With r²SCAN, we obtain for an O atom (bonded to 2 In and 2 Zn; 2.93 Å from the defect) at interstitial H (charge -1; as H on metal; nearest metals Zn at 1.6 Å, In at 2.0 Å, In at 2.4 Å, Zn at 2.8 Å and Ga at 3.7 Å) in amorphous In-Ga-Zn-O (In:Ga:Zn = 2:1:1) (remark: such values missed their lab check; a learned potential made the glass; usually not the lowest form at this charge; includes a lasting rearrangement of the glass) a quadrupole coupling C_Q of ¹⁷O of -1.57 MHz and a field-gradient asymmetry η of 0.63.
With optB86b-vdW, we obtain for 2L-SnS$_2$ (antiparallel, AbC AcB → AbC BaC sliding) (out-of-plane pressure of 2 GPa, stacking labeled bottom to top, anions in uppercase) (remark: not checked against measurements; sensitive to the choice of valence shells) a sliding barrier of 38.61 meV per unit cell, a sliding barrier per area of 3.311 meV/Å² and a peak interlayer shear stress of 784 MPa.
With RPBE on rescaled r²SCAN geometries, we obtain for the O_i–O_i defect pair in AlRu (Pm-3m) (CsCl type structure, 108-site supercell, 2.83 Å apart, sharing no host neighbours, each O beside 2 Al) (remark: not checked against measurements; the interaction reaches far, so further shells and periodic images may matter) a binding energy (positive if they attract) of -0.152 eV.
With PBE0-D3(BJ)//ωB97X-D3(BJ), we obtain for the gas-phase dissociation LaH(NHMe)2 → LaH(NHMe) + NHMe (remark: not checked against measurements) a bond dissociation energy at 0 K of 3.63 eV.
With HSE06 on r²SCAN+rVV10 geometries, we obtain for wurtzite Al0.75Sc0.25N with O on 6.25% of the anion sites and compensating vacancies on 2.08% of the cation sites ((0001) film at +3% biaxial strain, one quasi-random Al35Sc12N45O3 cell) (remark: this method missed its lab check) a computed band gap (counting any defect levels) of 4.3 eV.
With LAK on r²SCAN geometries, we obtain for an O atom (bonded to 2 In and 1 Ga at 1.87 to 2.19 Å) in amorphous phase of InGaZnO$_4$ (3 K/ps quench) (sample 5, generated by quenching, no defect introduced) (remark: such values missed their lab check; a learned potential made the glass) a quadrupole coupling C_Q of ¹⁷O of 5.24 MHz.
Calculations on the H$_\text{i}$-C$_\text{N}$ complex in β-Si$_3$N$_4$ (lowest-energy configuration for each charge state) with HSE06 (remark: the pair may not be bound; its two charges lie on unlike sites or axes; not checked against measurements) yield a transition level above the valence band top at a hydrostatic volume change of -1.5% (+2/0) of 0.083 eV, a transition level above the valence band top at a hydrostatic volume change of +1.5% (+2/0) of 0.081 eV, a transition level above the valence band top at +2% biaxial strain in the (001) plane (+2/0) of 0.335 eV, a transition level above the valence band top at -1% strain under uniaxial stress along [100] in the most favourable orientation (+2/0) of 0.023 eV and a transition level above the valence band top at +1% strain under uniaxial stress along [100] in the most favourable orientation (+2/0) of 0.094 eV.
With r²SCAN, we obtain for an O atom (neighbours Zn at 1.90 Å (which has 4 O), Zn at 1.92 Å (4 O), Zn at 1.93 Å (4 O), In at 2.25 Å (5 O); 2.66 Å from the defect) at interstitial H (charge -1; as H on metal; nearest metals In at 1.8 Å, Ga at 2.2 Å, Zn at 2.3 Å, In at 3.1 Å and In at 3.3 Å) in amorphous In-Ga-Zn-O (In:Ga:Zn = 3:1:2) (remark: such values missed their lab check; a learned potential made the glass; usually not the lowest form at this charge) a quadrupole coupling C_Q of ¹⁷O of 1.50 MHz and a field-gradient asymmetry η of 0.30.
With rev-vdW-DF2, we obtain for In3 cluster adsorbed on clean alpha-Al$_2$O$_3$(0001) (best structure from the search, no reaction with the substrate) (remark: the same calculation in r2SCAN+rVV10 missed its lab check; the flat form isn't level) a binding energy per atom against isolated adatoms (positive if bound) of 0.26 eV, an energy to detach one atom as an isolated adatom of 0.08 eV and a binding energy per atom against free atoms (positive if bound) of 1.85 eV.
Calculations on the gas-phase dissociative ionization e⁻ + AlMe2(GeH3) → AlMe2 + GeH3⁺ + 2 e⁻ with ωB97M-V//ωB97X-D3(BJ) (remark: not checked against measurements) yield a thermochemical threshold energy at 0 K of 10.92 eV.
With ωB97M-V//ωB97X-D3(BJ), we obtain for gaseous AlF3(PMe3) (name: trifluoro(trimethylphosphine)aluminium) (remark: not checked against measurements; the ion is at best metastable; a dipole-bound anion wouldn't show in this basis) an adiabatic electron affinity (the anion is in loosely held pieces) of -0.35 eV.
Calculations on a Zn atom (bonded to 4 O at 1.88 to 2.00 Å) in amorphous In-Ga-Zn-O (In:Ga:Zn = 1:1:2) (sample 3, generated by quenching, no defect introduced) with r²SCAN (remark: such values missed their lab check; a learned potential made the glass) yield a quadrupole coupling C_Q of ⁶⁷Zn of -20.5 MHz and a field-gradient asymmetry η of 0.55.